Simulation summary

We ran r2SCAN on Cu$_{2}$NiAl [#59] and found that its ω$_{p}$ is 6.69 eV, its Fermi-surface rms average of v$_{F}$ is 7.46 ×10⁵ m/s, its ρ$_{0λ}$ product is 8.41 ×10⁻¹⁶ Ω m², its smallest principal plasma frequency is 5.99 eV, its maximum plasma frequency is 7.51 eV and its ρ × λ (best axis) is 6.77 ×10⁻¹⁶ Ω m².
When BaRuGaP [#129] is calculated with r2SCAN, the ω$_{p}$ is 4.61 eV, the Fermi-surface rms average of v$_{F}$ is 7.72 ×10⁵ m/s, the ρ$_{0λ}$ product is 20.6 ×10⁻¹⁶ Ω m², the smallest principal plasma frequency is 1.02 eV, the maximum plasma frequency is 5.60 eV and the ρ × λ (best axis) is 14.1 ×10⁻¹⁶ Ω m².
We ran r2SCAN+rVV10 on Y6CTe5 [C2/m] and found that its ω$_{p}$ is 2.78 eV, its Fermi-surface rms average of v$_{F}$ is 3.75 ×10⁵ m/s, its ρ$_{0λ}$ product is 24.9 ×10⁻¹⁶ Ω m², its smallest principal plasma frequency is 2.71 eV, its maximum plasma frequency is 2.87 eV and its ρ × λ (best axis) is 24.5 ×10⁻¹⁶ Ω m².
When Ca$_{2}$SnBi$_{4}$ [#139] is calculated with r2SCAN+rVV10, the ω$_{p}$ is 6.49 eV, the Fermi-surface rms average of v$_{F}$ is 10.5 ×10⁵ m/s, the ρ$_{0λ}$ product is 13.0 ×10⁻¹⁶ Ω m², the smallest principal plasma frequency is 4.36 eV, the maximum plasma frequency is 7.33 eV and the ρ × λ (best axis) is 10.6 ×10⁻¹⁶ Ω m².
We ran r2SCAN on ordered RhSn$_{0.5}$Si$_{0.5}$ [#59] and found that its ω$_{p}$ is 5.42 eV, its Fermi-surface rms average of v$_{F}$ is 8.01 ×10⁵ m/s, its ρ$_{0λ}$ product is 14.0 ×10⁻¹⁶ Ω m², its smallest principal plasma frequency is 4.10 eV, its maximum plasma frequency is 6.20 eV and its ρ × λ (best axis) is 11.1 ×10⁻¹⁶ Ω m².
When Er$_{2}$Ni$_{2}$Pb [#65] is calculated with r2SCAN, the ω$_{p}$ is 4.74 eV, the Fermi-surface rms average of v$_{F}$ is 5.52 ×10⁵ m/s, the ρ$_{0λ}$ product is 13.3 ×10⁻¹⁶ Ω m², the smallest principal plasma frequency is 2.65 eV, the maximum plasma frequency is 5.66 eV and the ρ × λ (best axis) is 10.4 ×10⁻¹⁶ Ω m².
When Cr$_{2}$MnIr$_{9}$ [#2] is calculated with r2SCAN, the ω$_{p}$ is 2.99 eV, the Fermi-surface rms average of v$_{F}$ is 2.50 ×10⁵ m/s, the ρ$_{0λ}$ product is 15.3 ×10⁻¹⁶ Ω m², the smallest principal plasma frequency is 2.72 eV, the maximum plasma frequency is 3.26 eV and the ρ × λ (best axis) is 12.7 ×10⁻¹⁶ Ω m².
When Mg$_{4}$MnAu$_{5}$ [#123] is calculated with r2SCAN, the ω$_{p}$ is 6.96 eV, the Fermi-surface rms average of v$_{F}$ is 10.5 ×10⁵ m/s, the ρ$_{0λ}$ product is 11.3 ×10⁻¹⁶ Ω m², the smallest principal plasma frequency is 6.42 eV, the maximum plasma frequency is 7.22 eV and the ρ × λ (best axis) is 9.95 ×10⁻¹⁶ Ω m².
When ScZr2Pd2 [P4/mbm] is calculated with r2SCAN, the ω$_{p}$ is 2.68 eV, the Fermi-surface rms average of v$_{F}$ is 2.43 ×10⁵ m/s, the ρ$_{0λ}$ product is 17.9 ×10⁻¹⁶ Ω m², the smallest principal plasma frequency is 2.59 eV, the maximum plasma frequency is 2.73 eV and the ρ × λ (best axis) is 17.0 ×10⁻¹⁶ Ω m².
When TmAl3 [Pm-3m] is calculated with r2SCAN, the ω$_{p}$ is 6.24 eV, the Fermi-surface rms average of v$_{F}$ is 10.1 ×10⁵ m/s and the ρ$_{0λ}$ product is 13.6 ×10⁻¹⁶ Ω m².
We ran r2SCAN on AgAu$_{3}$In [#11] and found that its ω$_{p}$ is 7.06 eV, its Fermi-surface rms average of v$_{F}$ is 11.2 ×10⁵ m/s, its ρ$_{0λ}$ product is 11.5 ×10⁻¹⁶ Ω m², its smallest principal plasma frequency is 5.97 eV, its maximum plasma frequency is 8.17 eV and its ρ × λ (best axis) is 8.81 ×10⁻¹⁶ Ω m².
When Cs$_{3}$As$_{2}$ [#15] is calculated with r2SCAN+rVV10, the ω$_{p}$ is 0.82 eV, the Fermi-surface rms average of v$_{F}$ is 1.56 ×10⁵ m/s, the ρ$_{0λ}$ product is 121 ×10⁻¹⁶ Ω m², the smallest principal plasma frequency is 0.64 eV, the maximum plasma frequency is 1.08 eV and the ρ × λ (best axis) is 76.7 ×10⁻¹⁶ Ω m².